Calculated properties

Compound, Symmetry, Case, Functional, Result
Ag3ScSb2S6, R3, Pd on Ag's site, "the study of a defect (r2SCAN+rVV10, against HSE06's band edges)", defect formation energy at mid-gap under the most favorable growth conditions 0.47 eV
RbScHf2Se6, P-31m, -, HSE06, calculated band gap 1.67 eV